* GePu (Pnma): DFT-PBEsol longest distance from Pu to its first shell of neighbours 3.376 Å